DFT results

free-standing (111) slab of polar orthorhombic (Pca21) HfO₂ with 5 cation layers, polar axis c, 1×2 cell, with 1 × (OH⁻ added on the positive face and H⁺ added on the negative face) per 90 Å² cell by one-shot HSE06 on r²SCAN+rVV10 orbitals and geometries (remark: not checked against measurements; sensitive to the arrangement of H; the k-mesh can miss a band edge) => electron affinity (from the bulk band edge, polarization's positive face) 1.14 eV, electron affinity (from the bulk band edge, polarization's negative face) 2.05 eV
PtAl (space group P213), free-standing 0.48 nm diameter [100] nanowire, 6 atoms per repeat, as Al3Pt3 by r2SCAN meta-GGA (remark: partly reconstructed from the ideal cut) => mean change in bond length on relaxing from the ideal cut -3.2 %, largest distance between nuclei across the wire 2.4 Å
amorphous TiO₂ surface with OH groups at a density of 4.1 nm⁻², following the adsorption step Ru(DMBD)(CO)₃ → Ru(DMBD)(CO)₂* + CO, reaction Ru(dmbd)(CO)2* + H2 → Ru(dmbd)(CO)2(H2) (which leaves the surface), 1.46 nm² cell, gas at 10 Pa by transition-state theory on rev-vdW-DF2//r²SCAN+rVV10 (remark: not checked against measurements; one patch of a glass that a learned potential made) => Arrhenius activation energy of the reaction from the adsorbed state (250 °C) 0.61 eV, log10 of the rate constant of the reaction from the adsorbed state in s⁻¹ (250 °C) 7.0, log10 of the reverse rate constant in s⁻¹ (250 °C) 9.1, log10 of the reaction probability per collision (250 °C) -5.6
amorphous InGaZnO4 (cooled at 270 K/ps), Zn atom (bonded to 4 O at 1.93 to 2.00 Å), defect-free, quenched sample 8 by r2SCAN meta-GGA (remark: such values missed their lab check; a learned potential made the glass) => quadrupole coupling C_Q of ⁶⁷Zn 33.7 MHz, field-gradient asymmetry η 0.21
one W atom on free-standing pristine monolayer 1H-WSe₂, at 2% biaxial tension, at the transition state for passing through by r²SCAN+rVV10 (remark: the top is a crossing of two electronic states) => deformation energy of the sheet 0.66 eV
C-type scandium oxide, Bᵢ by r²SCAN with HSE06 band edges (remark: a lower state may be missing; the host's gap may be too narrow) => transition level above valence band (+3/+1) 4.04 eV, transition level below conduction band (+3/+1) 1.65 eV
hydroxylated monoclinic ZrO₂ (-111) surface with a bridging OH density of 4.5 nm⁻², bis(ethylcyclopentadienyl)ruthenium adsorbed on a full inhibitor layer of acetic acid (bound by AcOH + OH* → C2H3O2* + H2O; 4.5 per nm²), 1.33 nm² cell by transition-state theory on HSE06-D3(BJ)//r²SCAN+rVV10 (remark: not checked against measurements; with estimated vibrations) => Arrhenius activation energy of molecular desorption (250 °C) 0.92 eV, log10 of the rate constant of molecular desorption in s⁻¹ (150 °C) 7.3, log10 of the rate constant of molecular desorption in s⁻¹ (250 °C) 9.4, log10 of the rate constant of molecular desorption in s⁻¹ (350 °C) 10.8
(0001) face of wurtzite-structure ZnO after hydroxylation, carrying 5.6 OH bridges per nm², surface O atom (bonded to 2 H and Zn; donating 2 H bonds to O; 0.6 Å above the adsorbate-free surface's top heavy atom) beside intact adsorbed MoO2Cl2, coverage 0.92 per nm² by r²SCAN ΔSCF on r²SCAN+rVV10 geometries (remark: its lab check passed, but had no case like this; the slab has an unscreened polarization field; partly dissociated, with a bond stretched by over 18%; a bond of the surface opens) => final-state (screening) part of the O 1s shift (relative to the substrate's own line) 1.81 eV
clean (110) facet of W, reaction HfCp(NMe2)3 → Hf(C5H5)(NMe2)2* + NMe2* (HfCp(NMe2)3 = (cyclopentadienyl)tris(dimethylamido)hafnium) at a full inhibitor layer of 2,2,6,6-tetramethyl-3,5-heptanedione (enol) (bound by Hthd → C11H19O2* + ½ H2; 1.3 per nm²), 1.48 nm² cell by rev-vdW-DF2//r²SCAN+rVV10 (remark: not checked against measurements; from a constrained structure, not a true saddle; the inhibitors move aside, over an unknown barrier) => transition-state energy (relative to the separated reactants) 2.78 eV, activation barrier (from the adsorbed state) 3.38 eV, shift of the transition-state energy by the inhibitor (inhibited less uninhibited surface, each at its best site) 5.16 eV
gaseous B(PH3), name: (phosphine)boron by ωB97X-D3(BJ) (remark: a ground state's spin is unsure) => B-P distance 2.047 Å
unsupported w-GaN(11-20) film (P6_3mc, 10 cation layers), with 3 HF taken up on each face per 29 Å² cell by PBEsol on r²SCAN+rVV10 geometries (remark: not checked against measurements) => surface energy (mean of both faces, relative to the crystal and free HF at 0 K) -1.1 J/m², energy relative to the bulk wurtzite (P63mc) phase and free HF at 0 K -199.2 meV per cation, energy change from the bare film (per HF taken up, negative if favorable) -1.774 eV
Au at the Σ9 symmetric tilt grain boundary with [1-10] tilt axis and (221) habit plane in fcc Cu, one solute atom per 0.77 nm² by DFT (PBEsol) (remark: only its sign in r2SCAN was checked against measurements) => Rice-Wang change in the work of separation per solute atom (negative if embrittling) (solute left where the cleavage finds it) -0.29 eV